First-principles data

fluorinated (111) surface of cubic bixbyite Y2O3, 3.1 F atoms/nm², reaction Y(OCH3)3* → Y vacancy + Y(OCH3)3(g) at a top Y atom (originally bonded to 3 O and 3 F), 1.94 nm² surface cell by rev-vdW-DF2//r2SCAN+rVV10 (remark: not checked against measurements) → ΔE_des of the etch product 8.00 eV
CH3C(CH)OH(a) → CH3C(CH)O(a) + H(a) on the Al-terminated (100) face of NiAl by RPBE//rev-vdW-DF2 (remark: not checked against measurements) → reaction energy for separately adsorbed reactants and products -1.52 eV